Computed values

formula, case, functional, minimum Br–F distance between central atom and ligand [Å], maximum Br–F distance (central atom to ligand) [Å], minimum bond angle θ(F–Br–F) [°], largest F–Br–F bond angle [°]
gaseous BrF5⁺, "doublet, cation of: bromine pentafluoride", ωB97X-D3(BJ), 1.654, 1.712, 90, 177